Simulation summary

[HSEsol] GeSb2Se4 [R3m] (remark: doubtful: the step to a band edge, which was taken from another method's bands, may not hold here): calculated minimum direct band gap = 0.156 eV
[PBEsol] Zr2PbMgS6 [Pmm2], +0.5% (100) biaxial strain: calculated band gap = 1.38 eV
[PBE] Ba3ZrTi2O9 [Pmm2]: ΔHf = -3.19 eV atom⁻¹
[rev-vdW-DF2] CrWO6 [Amm2]: a-axis lattice constant = 7.128 Å, b lattice parameter = 5.490 Å, lattice constant c = 5.552 Å, mass density = 5.072 g/cc, mean nearest-neighbor separation = 1.721 Å
[PBEsol] In2GaAsBi2 [P3m1], 2 GPa: D(E) averaged from about 0.2 eV below to about 0.2 eV above EF = 0.088 states/eV per atom
[PBEsol] Mo3VGe4Si4 [Imm2], +2.4% (001) biaxial strain: D(E) averaged from about 0.4 eV below to about 0.4 eV above EF = 0.311 states/eV per atom
[PBEsol] lithium indium telluride [P3m1], (0001) in-plane biaxial strain of +2.25%, no out-of-plane cell relaxation: mean nearest-neighbor separation = 2.753 Å, minimum distance from Te to its nearest neighbors = 2.690 Å, first-shell Te bond distance (max.) = 2.942 Å
[SevenNet-0+D3(BJ) (machine-learned potential)] Al2AsPO8 [P222]: volume = 14.4 Å³/atom